r2SCAN+rVV10 run on Ca-doped m-Hf₀.₅Zr₀.₅O₂ (P21/c), 6.25 cat% Ca, with 3.12% compensating O vacancies, clamped to the polar phase's (001) plane at +2% biaxial strain, in its own lowest orientation, one quasi-random Hf15Zr15Ca2O62 cell finished: average effective coordination number of Ca = 5.8, mean bond distance of Ca to its bonded neighbours = 2.272 angstrom, average effective coordination number of Hf = 6.5, mean bond distance of Hf to its bonded neighbours = 2.120 angstrom, average effective coordination number of Zr = 6.5, mean bond distance of Zr to its bonded neighbours = 2.132 angstrom
r2SCAN+rVV10 run on K adatom on a free-standing 1H-MoSe₂ monolayer containing a single top-layer Se vacancy, at the transition state for passing through finished: z (mid-plane of the sheet = 0) = -1.19 angstrom, Bader partial charge of potassium = 0.65 e, K magnetic moment (Hirshfeld) = 0.03 Bohr magnetons, total spin moment M_tot = 1 Bohr magnetons, shortest K-Se distance = 2.63 angstrom, shortest K-Mo distance = 2.70 angstrom
TASK run on •O≡Hf3 center near the interface of a-HfO₂ with single-layer MoS₂, 1.5 Å into the amorphous HfO2 from interface 2 (remark: one site in one model; the defect moves or rebonds away from this site; the same calculation in HSE06 missed its lab check) finished: energy separation from the monolayer MoS₂ VBM up to the (+1/-1) transition level = 0.24 eV
r2SCAN + Boltzmann transport run on D022 Al3Ti(112) under a thin melt-quenched SiO2 layer, layer of 38 atoms per nm², mean of 2 samples, 110 Å² surface cell (remark: this method missed its lab check on pure metals; a learned potential made the layer) finished: fraction of drift momentum lost in surface scattering, 1 - p (0 if specular) = 0.917, excess resistivity × film thickness per surface, thick-film limit, mean over current directions = 23.16 μΩ cm nm, resistivity size-effect coefficient per surface, Δρ × t, thick-film limit, transport along [111̄] = 27.58 μΩ cm nm, resistivity size-effect coefficient per surface, Δρ × t, thick-film limit, transport along [11̄0] = 18.75 μΩ cm nm
r2SCAN+rVV10 run on pseudomorphic Fe on Ti(0001), 1 monolayer (remark: the slab's magnetism may be an artefact) finished: work function = 3.89 eV, nearest-neighbor distance from the first layer to substrate Ti = 2.43 angstrom, absolute Hirshfeld spin moment per atom of the top layer = 2.69 Bohr magnetons, top-layer ε_d relative to E_F = -1.01 eV
r2SCAN+rVV10//rev-vdW-DF2 run on scission of surface-bound RuO(C₆H₆) into surface-bound RuO and C₆H₆ on Ru(101̄1) (remark: this method puts whole depositions too far uphill) finished: surface reaction energy ΔE, each adsorbate in its own cell = -0.44 eV
scalar-relativistic Hartree-Fock run on isolated neutral Mo–Te atom pair, lowest electronic state found, relative to the separate atoms (remark: not checked against measurements) finished: energy relative to the separated atoms at R = 1.4 Å = 56.89 eV, energy relative to the separated atoms at R = 1.5 Å = 38.63 eV, energy relative to the separated atoms at R = 1.6 Å = 26.41 eV, energy relative to the separated atoms at R = 1.8 Å = 11.66 eV, energy relative to the separated atoms at R = 2 Å = 4.528 eV, energy relative to the separated atoms at R = 2.2 Å = 1.236 eV
PBEsol on HSE06 geometries run on monoclinic ZrO₂, C atom occupying an O lattice site, charge +3, spin 1/2, on the O site with 3 Zr at a mean 2.09 Å, about C1 symmetry, nucleus: O with 1 C at 1.39 Å and 3 Zr at 2.21 to 2.65 Å, 1.39 Å from the atom with the most spin finished: ¹⁷O isotropic hyperfine coupling constant = -5.08 MHz, anisotropic ¹⁷O hyperfine coupling constant b (A∥ = a + 2b) = -14.6 MHz, ¹⁷O quadrupole coupling constant = -7.15 MHz, atomic spin population (Voronoi partitioning) = 0.099 electrons
HSE06 ΔSCF on r2SCAN+rVV10 geometries run on amorphous SiO2 with 4.1 OH per nm², Si atom (in C2H6ClSi; bonded to 2 C and Cl, and to O of the surface) of the adsorbed product of the step O-H* + SiMe3Cl → O-SiMe2Cl* + CH4, coverage 0.69 per nm² (remark: not checked against measurements; one small patch, and a learned potential made the glass; the surface is metastable, as it has a lower form; the product may have lower forms) finished: shift of the silicon 2p3/2 binding energy from that of silicon bonded to 3 C and one Cl in trimethylsilyl chloride vapour = 0.93 eV
PBEsol on HSE06 geometries run on monoclinic Ga₂O₃, Ga-site vacancy, charge +1, spin 1, on the Ga site with 4 O at a mean 1.84 Å, about C1 symmetry, nucleus: Ga with 4 O at 1.80 to 1.99 Å, 6.39 Å from the atom with the most spin (remark: a lower, rearranged state exists; the state is in doubt; the isotropic part lacks core polarization) finished: A_iso(⁶⁹Ga) = -16.1 MHz, Ga-69 dipolar hyperfine constant A_dip (A∥ = A_iso + 2A_dip) = 0.72 MHz
transition-state theory on HSE06-D3(BJ)//r2SCAN+rVV10 run on otherwise H-terminated InN(0001), reaction NH2* + H* → NH* + H2(g) (elimination from an adsorbed fragment; the group's H leaves with the other site's H) at two neighbouring top atoms (In-NH2 and In-H), H on three top atoms in four, 1.30 nm² cell (remark: not checked against measurements; the surface rearranged as it relaxed) finished: log10 of the rate constant in s⁻¹ at 400 °C = -0.4, log10 of the rate constant in s⁻¹ at 550 °C = 2.1, log10 of the rate constant in s⁻¹ at 700 °C = 3.8
r2SCAN ΔSCF on r2SCAN+rVV10 geometries run on Si(100)-(2×1) with the dangling bond of every dimer atom saturated by one H, C atom (in C12H30HfN3; bonded to 3 H and C; one of 6 alike) of the adsorbed product of the step Si-H* + Hf(NEt2)4 → Si-Hf(NEt2)3* + HNEt2, coverage 0.85 per nm² (remark: not checked against measurements; the product may have lower forms) finished: core-level C 1s binding-energy shift (relative to C bonded to 3 H and C in gaseous Hf(NEt2)4) = -0.09 eV, initial-state part of the C 1s shift (relative to C bonded to 3 H and C in gaseous Hf(NEt2)4) = 0.88 eV, final-state (screening) part of the C 1s shift (relative to C bonded to 3 H and C in gaseous Hf(NEt2)4) = -0.97 eV